Calculated properties

KCuC$_{2}$ in P4/mmm, No. 123; DFT-r2SCAN; formation energy per atom: 0.17 eV per atom